First-principles data

Compound; Case; Theory; Ti-O distance (bond to the leaving group) [Å]
the fourth intermediate in the aqueous cleavage of the Ti-O bond of Ti(OH)3-OSi(OH)3 (a cluster model of a silicate of Ti) by H2O2 (keeping its O-O bond); "3 further explicit waters, etchant at 1 mol/L, a path on which the metal first binds the new group; at this point: with the bond whole and a new group other than water on the metal"; B3LYP-D4/C-PCM; 2.210